First-principles data

LAK predicts that tetragonal GaCu₂BSe₄ (I4̄) (remark: doubtful: it includes the strain energy of another functional's geometry) has a ΔE_mix vs. I4̄2d CuGaSe₂ and I4̄2d CuBSe₂ of 8.365 meV/atom.